r2SCAN on r2SCAN+rVV10 geometries run on bare anatase TiO2(101), surface Ti atom (bonded to 5 O, and to C of the adsorbate; 0.7 Å below the adsorbate-free surface's top heavy atom) beside intact adsorbed AlMe3, coverage 0.86 per nm² (remark: less sure, as electrons probably drifted into a level that the hole pulls down) finished: Bader atomic charge q(Ti) in the core-hole final state, hole charge counted = 2.01 e